- cubic Nb2MoCo (110) (Fm-3m), 8.8 Å slab: optPBE-vdW density of states within about 0.2 eV of the Fermi energy 0.938 states/eV per atom, spin polarization P close to the Fermi level 9.59 %, max. atomic spin moment m_s 0.946 Bohr magnetons
- orthorhombic CoNi2 (001) (Immm), 7.3 Å slab: HISS (remark: doubtful: the cells may be in different spin or electronic states, so their differences needn't come from the stated change) density of states within about 0.2 eV of the Fermi energy 0.287 states/eV per atom, spin polarization P close to the Fermi level -20.81 %, max. atomic spin moment m_s 2.227 Bohr magnetons
- SrPtIn, (001) surface slab, thickness: approx. 14 Å, indexing: ordered cell: HISS density of states within about 0.2 eV of the Fermi energy 0.407 states/eV per atom
- orthorhombic Pt5Zn2Al (100) (Pbam), 8.1 Å slab: r²SCAN+SOC density of states within about 0.2 eV of the Fermi energy 0.482 states/eV per atom
- tetragonal TiIrAl2 (I-4m2): MS-B86bl density of states within about 0.2 eV of the Fermi energy 0.448 states/eV per atom, average band velocity magnitude at E_F 4.554 10⁵ m/s
- Hf2Se (dihafnium selenide), (0001) surface slab, roughly 12 Å in thickness, outermost Hf sites occupied by Zr: DFT (LDA) density of states within about 0.2 eV of the Fermi energy 1.210 states/eV per atom
- Ti3Mo3Al2 (R32), (10-10) surface, 4.1 Å film: DFT-PBEsol density of states within about 0.2 eV of the Fermi energy 1.050 states/eV per atom
- 1T-palladium diselenide (11-20), 7.5 Å slab: DFT-r2SCAN density of states within about 0.2 eV of the Fermi energy 0.436 states/eV per atom
- cubic CeO (cerium monoxide) (Fm-3m), (001) facet, 9.8 Å slab: DFT-PBEsol density of states within about 0.2 eV of the Fermi energy 2.377 states/eV per atom
- MoCo2Pt, (100) surface slab, roughly 7 Å in thickness, outermost Co sites occupied by Ir: DFT-HSE06 density of states within about 0.2 eV of the Fermi energy 0.446 states/eV per atom, spin polarization P close to the Fermi level -3.14 %, max. atomic spin moment m_s 2.147 Bohr magnetons
- TiRhGe, (11-20) film, about 9 Å thick (on the ordered crystal's own axes), with Cu for the outermost Rh: DFT-r2SCAN density of states within about 0.2 eV of the Fermi energy 0.642 states/eV per atom
- monoclinic TiMo8 (010) (C2/m), 4.4 Å slab: DFT-PBEsol density of states within about 0.2 eV of the Fermi energy 1.081 states/eV per atom
- BaCoNiP2 (I-4m2), (100) surface, 7.6 Å film: rMS-RPBEl density of states within about 0.2 eV of the Fermi energy 0.577 states/eV per atom
- tetragonal VMn2Al5 (100) (I4/mmm), 5.7 Å slab: DFT-PBEsol density of states within about 0.2 eV of the Fermi energy 0.603 states/eV per atom, spin polarization P close to the Fermi level -14.23 %, max. atomic spin moment m_s 3.006 Bohr magnetons
- orthorhombic LaAgZn2 (100) (Pnma), 10.5 Å slab: DFT-r2SCAN density of states within about 0.2 eV of the Fermi energy 0.682 states/eV per atom
- rhombohedral Sc4Ru2ZnGa (11-20) (R-3m), 6.9 Å slab: DFT-PBEsol density of states within about 0.2 eV of the Fermi energy 0.761 states/eV per atom
- orthorhombic MgY3Ir3Zn2 (010) (Amm2), 6.1 Å slab: DFT-HSE06 density of states within about 0.2 eV of the Fermi energy 0.441 states/eV per atom
- trigonal W2MoSiC4 (11-20) (P3m1), 6.2 Å slab: r²SCAN+SOC (remark: doubtful: the cells may differ in a second way, such as a distortion that only some of them made, so their differences needn't come from the stated change) density of states within about 0.2 eV of the Fermi energy 0.317 states/eV per atom
- orthorhombic V3B4 (010) (Immm), 7.5 Å slab: DFT (LDA) density of states within about 0.2 eV of the Fermi energy 0.714 states/eV per atom
- cubic MgGa12 (001) (Im-3), 11.6 Å slab: DFT-HSE06 density of states within about 0.2 eV of the Fermi energy 0.369 states/eV per atom
- cubic Nb2CrMn (110) (Fm-3m), 10.8 Å slab: DFT-PBEsol density of states within about 0.2 eV of the Fermi energy 0.927 states/eV per atom, spin polarization P close to the Fermi level -2.89 %, max. atomic spin moment m_s 1.596 Bohr magnetons
- orthorhombic FeCoPt (100) (Imm2), 6.6 Å slab: DFT-PBEsol density of states within about 0.2 eV of the Fermi energy 1.086 states/eV per atom, spin polarization P close to the Fermi level -54.03 %, max. atomic spin moment m_s 2.983 Bohr magnetons
- tetragonal NbRh (101) (P4/mmm), 11.4 Å slab: DFT-PBEsol (remark: doubtful: the cells may differ in a second way, such as a distortion that only some of them made, so their differences needn't come from the stated change) density of states within about 0.2 eV of the Fermi energy 0.705 states/eV per atom
- tetragonal Au2Ag2SnBi (100) (I4mm), 8.3 Å slab: r²SCAN+SOC density of states within about 0.2 eV of the Fermi energy 0.407 states/eV per atom